Ruddlesden-Popper Ba2RuO4 | DFT (r2SCAN) | D(E) averaged from about 0.2 eV below to about 0.2 eV above EF 0.575 states/eV per atom
Sr2Cu2HgO2Se2 in I4/mmm | DFT (PBEsol) | D(E) averaged from about 0.2 eV below to about 0.2 eV above EF 0.054 states/eV per atom
InBi in P4/nmm, +2.4% biaxial strain in the (001) plane, other dimensions held | hybrid DFT (HSE06) (remark: doubtful) | D(E) averaged from about 0.2 eV below to about 0.2 eV above EF 0.234 states/eV per atom
intermetallic Ti4Zn in I4/mmm, +2.4% biaxial strain parallel to (100) | vdW-DF3-opt2 | D(E) averaged from about 0.2 eV below to about 0.2 eV above EF 1.304 states/eV per atom
HfVInC (hafnium vanadium indium carbide) in P-3m1 | DFT (PBEsol) | D(E) averaged from about 0.2 eV below to about 0.2 eV above EF 0.569 states/eV per atom | Hill-averaged shear modulus GH 97.63 GPa | E_VRH 239.0 GPa | stiffness matrix element C11 278.9 GPa | stiffness matrix element C12 64.79 GPa | stiffness matrix element C13 89.65 GPa
MgPdInSn in P3m1 | DFT-LDA | D(E) averaged from about 0.2 eV below to about 0.2 eV above EF 0.364 states/eV per atom | average Fermi velocity 8.153 10⁵ m/s
BaWF6 (barium tungsten fluoride) in Fm-3m, uniaxially strained by +2% along [001] | r2SCAN+rVV10 (remark: doubtful: the average over energy may be far from the value at the Fermi level itself, and can even change the other way) | D(E) averaged from about 0.2 eV below to about 0.2 eV above EF 1.966 states/eV per atom
W3NbC2N2 in Pmm2, with the lattice vectors of Ta3NbC2N2 | DFT-LDA | D(E) averaged from about 0.2 eV below to about 0.2 eV above EF 0.288 states/eV per atom